[LDA] parallel bilayer of InSe in AbbA AbbA stacking, compressed along the stacking direction at 8 GPa, stacking written bottom first, anions in caps (remark: not checked against measurements): energy (enthalpy) relative to AbbA BccB stacking = 610.63 meV per unit cell, interlayer spacing d (between the facing atomic planes) = 3.081 Å